Task: estimate the PBE0-D3(BJ) result for gaseous InH2Me.
Answer: coordination bond length In-H, central atom to ligand 1.732 Å, coordination bond length In-C, central atom to ligand 2.153 Å, IAO partial charge of the central In atom 0.71 e and Bader partial charge on the In centre 1.15 e